When an O atom (bonded to 2 Si at 1.61 to 1.65 Å with an angle of 149°; 3.4 Å from the defect's centre; 0.6 Å into the amorphous SiO2 from the interface) at a Si dangling bond (backed by three Si, a centre of the Pb family) (charge -1; 0.9 Å into the Si from the interface) in a stack of structural model 2 of SiO$_{2}$ on (001)-oriented Si is calculated with HSE06 (remark: one small model of the interface), the O IAO charge (ground state) is -0.90 e.
We ran HSE06 on an O atom (bonded to 2 Si at 1.60 to 1.73 Å with an angle of 159°; 3.3 Å from the defect's centre; at the Si/SiO2 interface at the channel's upper face) at interstitial H (charge -1; 0.4 Å into the Si from the Si/SiO2 interface at the channel's upper face) in a stack of Si(001)/SiO$_{2}$/HfO$_{2}$ stack (remark: one small model of the interface) and found that its O IAO charge (ground state) is -0.92 e.
We ran HSE06 on an O atom (bonded to 4 Hf at 2.02 to 2.50 Å; 4.2 Å into the amorphous HfO2 from the interface) in a stack of amorphous SiO$_{2}$ capped with amorphous HfO$_{2}$ (model no. 2) (remark: one small model of the interface) and found that its O IAO charge (ground state) is -0.79 e.
When an O atom (bonded to 1 Al at 1.82 Å and 2 In at 2.11 to 2.17 Å; 0.8 Å into the amorphous Al2O3 from the interface) in a stack of Al2O3 on In-terminated InP(001) is calculated with HSE06 (remark: one small model of the interface), the O IAO charge (ground state) is -0.84 e.
When an O atom (bonded to 2 Ge at 1.77 Å with an angle of 125°; 5.0 Å into the amorphous GeO2 from the interface) in a stack of GeO$_{2}$ on (001)-oriented Ge is calculated with HSE06 (remark: one small model of the interface), the O IAO charge (ground state) is -0.83 e.
We ran HSE06 on HSE06+D3(BJ) geometries on an O atom (bonded to 3 Al at 1.75 to 1.86 Å; 0.8 Å into the amorphous Al2O3 from the interface) in a stack of amorphous Al$_{2}$O$_{3}$ on the (001) surface of SnO (remark: one small model of the interface) and found that its O IAO charge (ground state) is -0.92 e.
When an O atom (bonded to 1 Si at 1.60 Å and 2 Hf at 2.09 to 2.23 Å; 0.1 Å into the amorphous HfO2 from the SiO2/HfO2 interface nearest the channel's lower face) in a stack of HfO$_{2}$/SiO$_{2}$ dielectric stack on the (001) surface of Si$_{0.75}$Ge$_{0.25}$ constrained in plane to the Si lattice constant is calculated with HSE06 (remark: one small model of the interface; the alloy is an ordered stand-in), the O IAO charge (ground state) is -0.86 e.
We ran HSE06 on an O atom (bonded to 1 H at 0.99 Å, 1 Ga at 1.90 Å and 1 Zn at 1.99 Å; bonded to the added H; 2.2 Å into the amorphous InGaZnO4 from the interface) at a Ga vacancy with added 2 H (charge +1; 2.0 Å into the amorphous InGaZnO4 from the interface) in a stack of amorphous Al$_{2}$O$_{3}$/amorphous InGaZnO$_{4}$ heterostructure (remark: one small model of the interface; includes a wider rearrangement of the stack; a lower structure may be missing) and found that its O IAO charge (ground state) is -0.86 e.
We ran HSE06 on an added O atom (bonded to 1 C at 1.37 Å and 1 Si at 1.58 Å with an angle of 143°; 0.5 Å into the 4H-SiC from the interface at the C face (000-1) of 4H-SiC) at interstitial O (charge 0; 0.5 Å into the 4H-SiC from the interface at the C face (000-1) of 4H-SiC) in a stack of nitrided SiO2 on the polar faces of 4H-SiC (remark: one small model of the interface; a lower structure may be missing) and found that its O IAO charge (ground state) is -0.65 e.
We ran HSE06 on an O atom (bonded to 1 Si at 1.69 Å and 2 Al at 1.76 to 1.91 Å; 2.5 Å from the defect's centre; 1.0 Å into the amorphous Al2O3 from the interface) at an O vacancy with added H (charge +1; 0.3 Å into the amorphous Al2O3 from the interface) in a stack of amorphous Al2O3 on amorphous SiO2 (remark: one small model of the interface; includes a wider rearrangement of the stack) and found that its O IAO charge (ground state) is -0.88 e.
When an O atom (bonded to 1 H at 0.96 Å and 2 Al at 1.82 to 1.88 Å; 0.5 Å from the defect's centre; 1.9 Å into the amorphous Al2O3 from the interface) at an O dangling bond (backed by two Al) with added H (charge 0; 1.7 Å into the amorphous Al2O3 from the interface) in a stack of amorphous Al2O3 on monolayer MoS2 is calculated with HSE06 on HSE06+D3(BJ) geometries (remark: one small model of the interface; includes a wider rearrangement of the stack), the O IAO charge (ground state) is -0.80 e.
When an O atom (bonded to 1 Si at 1.60 Å and 1 Ga at 1.82 Å with an angle of 142°; 1.5 Å into the amorphous SiO2 from the interface) in a stack of amorphous SiO2 on β-Ga2O3(-201) is calculated with HSE06 (remark: one small model of the interface), the O IAO charge (ground state) is -0.88 e.
We ran HSE06 on an O atom (bonded to 2 Si at 1.62 to 1.64 Å with an angle of 145°; 1.1 Å into the amorphous Al2SiO5 from the interface at the N face (000-1) of GaN) in a stack of Al$_{2}$SiO$_{5}$-on-GaN heterostructure with (0001) substrate orientation (remark: one small model of the interface) and found that its O IAO charge (ground state) is -0.90 e.
We ran HSE06 on an O atom (bonded to 1 Al at 1.80 Å and 2 Hf at 2.01 to 2.27 Å; 4.9 Å from the defect's centre; 1.6 Å into the amorphous HfO2 from the interface) at an O vacancy (charge 0; 1.0 Å into the amorphous Al2O3 from the interface) in a stack of amorphous HfO$_{2}$/amorphous Al$_{2}$O$_{3}$ heterostructure (remark: one small model of the interface) and found that its O IAO charge (ground state) is -0.80 e.
We ran HSE06 on an O atom (bonded to 2 Si at 1.62 to 1.64 Å with an angle of 151°; 0.5 Å into the amorphous SiO2 from the interface) in a stack of SiO2 on Si0.75Ge0.25(110) strained to Si (remark: one small model of the interface) and found that its O IAO charge (ground state) is -0.91 e.
When an O atom (bonded to 3 Al at 1.76 to 1.86 Å; 2.9 Å from the defect's centre; 1.3 Å into the amorphous Al2O3 from the interface at the N face (000-1) of Al0.25Ga0.75N) at an O vacancy (charge 0; 3.9 Å into the amorphous Al2O3 from the interface at the N face (000-1) of Al0.25Ga0.75N) in a stack of Al$_{2}$O$_{3}$-on-Al$_{0.25}$Ga$_{0.75}$N heterostructure with (0001) substrate orientation is calculated with HSE06 (remark: one small model of the interface; the glass has partly ordered), the O IAO charge (ground state) is -0.90 e.